DFT results

MgRuNiGa(110) surface [F-43m], 6.3 Å thick film | HISS (remark: doubtful: it includes the strain energy of another functional's geometry) | E_surf: 1.90 J m⁻²